First-principles data

Q: What does RPBE//rev-vdW-DF2 give for Si-terminated CoSi2(111) with an adlayer of CN (surface cell area 1.12 nm²) (remark: not checked against measurements; the surface itself rearranges; at best metastable in rev-vdW-DF2; lies above a mixture of thinner and denser layers in rev-vdW-DF2)?
A: The average formation energy per adsorbate at a coverage of 12.6 nm⁻², relative to gas-phase CH4, NH3 and H2 is 3.72 eV.

Q: What does r²SCAN+rVV10//rev-vdW-DF2 give for CH3C adlayer/C49-TiSi2(021) (Si-terminated, a < c < b) (surface cell area 1.36 nm²) (remark: not checked against measurements)?
A: The adlayer formation energy per adsorbate at 0.7/nm², with gaseous CH4 and H2 as reference states is 1.54 eV, the adlayer formation energy per adsorbate at 3.7/nm², with gaseous CH4 and H2 as reference states is 1.52 eV, the adlayer formation energy per adsorbate at 5.2/nm², with gaseous CH4 and H2 as reference states is 1.79 eV, the adlayer formation energy per adsorbate at 7.4/nm², with gaseous CH4 and H2 as reference states is 2.08 eV and the adlayer formation energy per adsorbate at 8.1/nm², with gaseous CH4 and H2 as reference states is 2.28 eV.

Q: What does optB88-vdW//rev-vdW-DF2 give for an adlayer of iPr-amd on Ni(111) (1.32 nm² cell, iPr-amd: N,N'-diisopropylacetamidinate) (remark: not checked against measurements)?
A: The average formation energy per adsorbate at a coverage of 0.8 nm⁻², relative to gas-phase CH4, NH3 and H2 is 5.18 eV, the average formation energy per adsorbate at a coverage of 1.5 nm⁻², relative to gas-phase CH4, NH3 and H2 is 5.16 eV and the average formation energy per adsorbate at a coverage of 2.3 nm⁻², relative to gas-phase CH4, NH3 and H2 is 5.99 eV.

Q: What does RPBE//rev-vdW-DF2 give for the CH3C adlayer on the Si-terminated ZrSi2(021) surface (c < a < b) (surface cell area 0.92 nm²) (remark: not checked against measurements; the surface itself rearranges)?
A: The adlayer formation energy per adsorbate at 8.7/nm², with gaseous CH4 and H2 as reference states is 3.14 eV and the adlayer formation energy per adsorbate at 9.8/nm², with gaseous CH4 and H2 as reference states is 3.35 eV.

Task: estimate the rev-vdW-DF2 result for Al-terminated Al3Ta(110) with an adlayer of CHC (surface cell area 1.4 nm²) (remark: not checked against measurements).
Answer: adlayer formation energy per adsorbate at 0.7/nm², with gaseous CH4 and H2 as reference states 3.26 eV

Task: estimate the r²SCAN+rVV10//rev-vdW-DF2 result for an adlayer of atomic C on Co(0001) (0.85 nm² cell) (remark: not checked against measurements; the surface itself rearranges; lies above a mixture of thinner and denser layers in rev-vdW-DF2; its magnetic state may differ from rev-vdW-DF2's).
Answer: adlayer formation energy per adsorbate at 7.1/nm², with gaseous CH4 and H2 as reference states 2.29 eV and adlayer formation energy per adsorbate at 9.4/nm², with gaseous CH4 and H2 as reference states 2.17 eV

Task: estimate the rev-vdW-DF2 result for an adlayer of CHC on Mo/Si-terminated tetragonal MoSi2(110) (1.25 nm² cell) (remark: not checked against measurements).
Answer: adlayer formation energy per adsorbate at 0.8/nm², with gaseous CH4 and H2 as reference states 2.66 eV and adlayer formation energy per adsorbate at 3.2/nm², with gaseous CH4 and H2 as reference states 2.92 eV

Q: What does RPBE//rev-vdW-DF2 give for a layer of O adatoms on NiSi(010) with Ni/Si termination (lattice constants b < a < c) (surface cell area 1.16 nm²) (remark: not checked against measurements; the surface itself rearranges)?
A: The average formation energy per adsorbate with respect to O2 gas, 6.9 adsorbates/nm² is -3.16 eV, the average formation energy per adsorbate with respect to O2 gas, 10.4 adsorbates/nm² is -3.10 eV, the average formation energy per adsorbate with respect to O2 gas, 11.3 adsorbates/nm² is -3.03 eV, the average formation energy per adsorbate with respect to O2 gas, 12.1 adsorbates/nm² is -2.96 eV and the average formation energy per adsorbate with respect to O2 gas, 13.9 adsorbates/nm² is -2.86 eV.

Task: estimate the rev-vdW-DF2 result for CN/Rh(211) (surface cell area 1.07 nm²) (remark: the surface itself rearranges; may be far too high, as forms that rebuild the surface were set aside).
Answer: average formation energy per adsorbate at a coverage of 12.2 nm⁻², relative to gas-phase CH4, NH3 and H2 2.68 eV

Q: What does RPBE//rev-vdW-DF2 give for CHC(ads) on Al3Sc(111), mixed Al–Sc termination (surface cell area 1.16 nm²) (remark: not checked against measurements)?
A: The adlayer formation energy per adsorbate at 0.9/nm², with gaseous CH4 and H2 as reference states is 3.71 eV.

Task: estimate the rev-vdW-DF2 result for Al-terminated RuAl(100) with an adlayer of CN (surface cell area 1.07 nm²) (remark: not checked against measurements; the surface itself rearranges; may be far too high, as forms that rebuild the surface were set aside).
Answer: average formation energy per adsorbate at a coverage of 10.2 nm⁻², relative to gas-phase CH4, NH3 and H2 2.47 eV

Task: estimate the r²SCAN+rVV10//rev-vdW-DF2 result for C adatoms on the mixed Ru–Si-terminated (110) surface of CsCl-type RuSi (surface cell area 0.97 nm²) (remark: not checked against measurements).
Answer: adlayer formation energy per adsorbate at 1.0/nm², with gaseous CH4 and H2 as reference states 2.30 eV and adlayer formation energy per adsorbate at 4.1/nm², with gaseous CH4 and H2 as reference states 2.52 eV

Task: estimate the optB88-vdW//rev-vdW-DF2 result for CH2CHCH2/Mo(110) (surface cell area 1.12 nm²) (remark: a forced packing, past saturation).
Answer: adlayer formation energy per adsorbate at 6.2/nm², with gaseous CH4 and H2 as reference states 2.50 eV and adlayer formation energy per adsorbate at 7.1/nm², with gaseous CH4 and H2 as reference states 2.88 eV

Task: estimate the rev-vdW-DF2 result for BH/Ru(10-11) (surface cell area 0.93 nm²).
Answer: adlayer formation energy per adsorbate at 17.3/nm², with gaseous BH3 and H2 as reference states -1.94 eV, adlayer formation energy per adsorbate at 22.7/nm², with gaseous BH3 and H2 as reference states -1.67 eV and adlayer formation energy per adsorbate at 23.8/nm², with gaseous BH3 and H2 as reference states -1.61 eV

Q: What does r²SCAN+rVV10//rev-vdW-DF2 give for P-adsorbed RhSi(011) (MnP-type, Si-terminated, axes b < a < c) (surface cell area 1.58 nm²) (remark: not checked against measurements; at best metastable in rev-vdW-DF2)?
A: The adlayer formation energy per adsorbate at 16.4/nm², with gaseous PH3 and H2 as reference states is -0.38 eV.

Task: estimate the optB88-vdW//rev-vdW-DF2 result for CN/Cu(111) (surface cell area 0.9 nm²) (remark: at best metastable in rev-vdW-DF2).
Answer: average formation energy per adsorbate at a coverage of 11.1 nm⁻², relative to gas-phase CH4, NH3 and H2 3.29 eV and average formation energy per adsorbate at a coverage of 13.3 nm⁻², relative to gas-phase CH4, NH3 and H2 3.71 eV

Task: estimate the rev-vdW-DF2 result for P adatom layer on the (111) face of platinum (surface cell area 1.29 nm²) (remark: the surface itself rearranges).
Answer: adlayer formation energy per adsorbate at 9.3/nm², with gaseous PH3 and H2 as reference states -1.38 eV and adlayer formation energy per adsorbate at 11.7/nm², with gaseous PH3 and H2 as reference states -1.12 eV

Task: estimate the optB88-vdW//rev-vdW-DF2 result for an adlayer of atomic Si on Al-terminated θ-CuAl2(001) (1.46 nm² cell) (remark: not checked against measurements).
Answer: adlayer formation energy per adsorbate at 0.7/nm², with gaseous SiH4 and H2 as reference states -0.36 eV, adlayer formation energy per adsorbate at 2.7/nm², with gaseous SiH4 and H2 as reference states -0.26 eV, adlayer formation energy per adsorbate at 5.5/nm², with gaseous SiH4 and H2 as reference states -0.10 eV, adlayer formation energy per adsorbate at 8.2/nm², with gaseous SiH4 and H2 as reference states 0.04 eV, adlayer formation energy per adsorbate at 13.7/nm², with gaseous SiH4 and H2 as reference states 0.13 eV and adlayer formation energy per adsorbate at 19.2/nm², with gaseous SiH4 and H2 as reference states 0.30 eV

Q: What does RPBE//rev-vdW-DF2 give for I adatom layer on the (111) face of iridium (surface cell area 1.03 nm²)?
A: The average formation energy per adsorbate with respect to I2 gas, 6.8 adsorbates/nm² is -0.95 eV, the average formation energy per adsorbate with respect to I2 gas, 7.8 adsorbates/nm² is -0.78 eV and the average formation energy per adsorbate with respect to I2 gas, 8.7 adsorbates/nm² is -0.49 eV.

Q: What does r²SCAN+rVV10//rev-vdW-DF2 give for an adlayer of atomic N on Co/Si-terminated CoSi(100) (1.17 nm² cell) (remark: not checked against measurements; the surface itself rearranges; at best metastable in rev-vdW-DF2; may be far too high, as forms that rebuild the surface were set aside; the slab's lower magnetic state isn't used)?
A: The average formation energy per adsorbate with respect to N2 gas, 12.8 adsorbates/nm² is -0.04 eV.

Q: What does r²SCAN+rVV10//rev-vdW-DF2 give for atomic I adlayer on Al-terminated Al3Ti(110) (surface cell area 1.4 nm²) (remark: not checked against measurements; the surface itself rearranges)?
A: The average formation energy per adsorbate with respect to I2 gas, 8.6 adsorbates/nm² is -1.28 eV.

Q: What does rev-vdW-DF2 give for an adlayer of WCp on W(110) (1.78 nm² cell) (remark: not checked against measurements)?
A: The ΔE_f per adsorbate at 0.6 nm^-2 vs. W(s), CH4(g), H2(g), mean is 4.82 eV, the ΔE_f per adsorbate at 1.7 nm^-2 vs. W(s), CH4(g), H2(g), mean is 4.33 eV, the ΔE_f per adsorbate at 2.2 nm^-2 vs. W(s), CH4(g), H2(g), mean is 4.42 eV, the ΔE_f per adsorbate at 2.8 nm^-2 vs. W(s), CH4(g), H2(g), mean is 4.45 eV, the ΔE_f per adsorbate at 3.4 nm^-2 vs. W(s), CH4(g), H2(g), mean is 4.49 eV and the ΔE_f per adsorbate at 3.9 nm^-2 vs. W(s), CH4(g), H2(g), mean is 4.69 eV.

Task: estimate the rev-vdW-DF2 result for an adlayer of atomic Cl on Si-terminated IrSi(011) (axes b < a < c) (1.57 nm² cell) (remark: not checked against measurements).
Answer: average formation energy per adsorbate with respect to Cl2 gas, 10.2 adsorbates/nm² -1.75 eV

Task: estimate the optB88-vdW//rev-vdW-DF2 result for an adlayer of OH on N/Ti-terminated TiN(100) (1.07 nm² cell) (remark: not checked against measurements).
Answer: adlayer formation energy per adsorbate at 0.9/nm², with gaseous H2O and H2 as reference states -1.06 eV, adlayer formation energy per adsorbate at 3.7/nm², with gaseous H2O and H2 as reference states -1.20 eV, adlayer formation energy per adsorbate at 5.6/nm², with gaseous H2O and H2 as reference states -1.18 eV, adlayer formation energy per adsorbate at 7.5/nm², with gaseous H2O and H2 as reference states -1.17 eV, adlayer formation energy per adsorbate at 9.3/nm², with gaseous H2O and H2 as reference states -1.15 eV and adlayer formation energy per adsorbate at 11.2/nm², with gaseous H2O and H2 as reference states -1.13 eV

Q: What does r²SCAN+rVV10//rev-vdW-DF2 give for a layer of atomic nitrogen adsorbed on silicon-terminated TiSi(210) (cell axes ordered b < c < a) (surface cell area 0.97 nm²) (remark: not checked against measurements; the surface itself rearranges; lies above a mixture of thinner and denser layers in rev-vdW-DF2; may be too high, as it was run without spin; may be far too high, as forms that rebuild the surface were set aside)?
A: The average formation energy per adsorbate with respect to N2 gas, 12.3 adsorbates/nm² is -1.05 eV.

Q: What does r²SCAN+rVV10//rev-vdW-DF2 give for an adlayer of atomic C on Al-terminated γ-TiAl(110) (1.37 nm² cell) (remark: not checked against measurements; the surface itself rearranges; the slab's lower magnetic state isn't used)?
A: The adlayer formation energy per adsorbate at 2.2/nm², with gaseous CH4 and H2 as reference states is 1.38 eV, the adlayer formation energy per adsorbate at 11.0/nm², with gaseous CH4 and H2 as reference states is 1.48 eV and the adlayer formation energy per adsorbate at 11.7/nm², with gaseous CH4 and H2 as reference states is 1.48 eV.

Q: What does RPBE//rev-vdW-DF2 give for an adlayer of dmap on Al/Ni-terminated NiAl(110) (1.64 nm² cell, dmap: 1-dimethylamino-2-propoxide) (remark: not checked against measurements)?
A: The ⟨ΔE_f⟩ per adsorbate at 0.6 nm⁻² vs. CH4(g), H2O(g), NH3(g), H2(g) is 5.47 eV, the ⟨ΔE_f⟩ per adsorbate at 1.2 nm⁻² vs. CH4(g), H2O(g), NH3(g), H2(g) is 5.71 eV, the ⟨ΔE_f⟩ per adsorbate at 1.8 nm⁻² vs. CH4(g), H2O(g), NH3(g), H2(g) is 5.76 eV, the ⟨ΔE_f⟩ per adsorbate at 2.4 nm⁻² vs. CH4(g), H2O(g), NH3(g), H2(g) is 6.10 eV, the ⟨ΔE_f⟩ per adsorbate at 3.0 nm⁻² vs. CH4(g), H2O(g), NH3(g), H2(g) is 6.08 eV and the ⟨ΔE_f⟩ per adsorbate at 4.3 nm⁻² vs. CH4(g), H2O(g), NH3(g), H2(g) is 6.46 eV.

Q: What does rev-vdW-DF2 give for an adlayer of Cp on Al/Co-terminated CoAl(110) (surface cell area 1.6 nm²) (remark: not checked against measurements)?
A: The adlayer formation energy per adsorbate at 0.6/nm², with gaseous CH4 and H2 as reference states is 4.59 eV, the adlayer formation energy per adsorbate at 1.3/nm², with gaseous CH4 and H2 as reference states is 4.59 eV, the adlayer formation energy per adsorbate at 1.9/nm², with gaseous CH4 and H2 as reference states is 4.63 eV, the adlayer formation energy per adsorbate at 2.5/nm², with gaseous CH4 and H2 as reference states is 4.64 eV, the adlayer formation energy per adsorbate at 3.1/nm², with gaseous CH4 and H2 as reference states is 4.85 eV and the adlayer formation energy per adsorbate at 4.4/nm², with gaseous CH4 and H2 as reference states is 5.06 eV.

Task: estimate the rev-vdW-DF2 result for an adlayer of NiCp on Ni-terminated δ-Ni2Si(100) (axes b < a < c) (1.57 nm² cell) (remark: not checked against measurements).
Answer: ΔE_f per adsorbate at 5.7 nm^-2 vs. Ni(s), CH4(g), H2(g), mean 5.80 eV

Q: What does RPBE//rev-vdW-DF2 give for Si-terminated tetragonal WSi2(112) with an adlayer of Cl atoms (surface cell area 1.24 nm²) (remark: not checked against measurements; the surface itself rearranges; lies above a mixture of thinner and denser layers in rev-vdW-DF2; may be far too high, as forms that rebuild the surface were set aside)?
A: The average formation energy per adsorbate with respect to Cl2 gas, 11.3 adsorbates/nm² is -1.13 eV.

Task: estimate the rev-vdW-DF2 result for an adlayer of Me-amd on Sc/Si-terminated ScSi(010) (axes c < a < b) (1.16 nm² cell, Me-amd: N,N'-dimethylacetamidinate) (remark: not checked against measurements).
Answer: average formation energy per adsorbate at a coverage of 0.9 nm⁻², relative to gas-phase CH4, NH3 and H2 2.00 eV, average formation energy per adsorbate at a coverage of 1.7 nm⁻², relative to gas-phase CH4, NH3 and H2 1.92 eV, average formation energy per adsorbate at a coverage of 2.6 nm⁻², relative to gas-phase CH4, NH3 and H2 1.92 eV and average formation energy per adsorbate at a coverage of 3.4 nm⁻², relative to gas-phase CH4, NH3 and H2 1.92 eV